C$_2$N$_4$Nb$_3$Ta$_3$ (Cm)
functional: DFT (r2SCAN)
DOS near E$_F$ (about ±0.4 eV): 0.329 states/eV per atom

N$_2$TiZr (P3m1), neutral interstitial nitrogen, 36-atom cell
functional: rSCAN
DOS near E$_F$ (about ±0.4 eV): 0.293 states/eV per atom

AlCNbTi (P$\bar{3}$m1)
functional: DFT (r2SCAN)
DOS near E$_F$ (about ±0.4 eV): 0.327 states/eV per atom

delta-AuSn, bismuth-on-tin substitution, 1 in 16
functional: LAK
remark: doubtful
DOS near E$_F$ (about ±0.4 eV): 0.308 states/eV per atom